DFT results

Crystal, Symmetry, System, Functional, Formation energy [eV]
tetragonal Cd2HgZnS4, #82, "neutral antisite Zn on the Hg sublattice, 32-atom supercell, elemental reference states", PBEsol, -1.16
tetragonal La2Pt3GaSi4, #115, "neutral Si-site vacancy (site 2 of 3), 30-atom supercell, elemental reference states", PBEsol, 2.20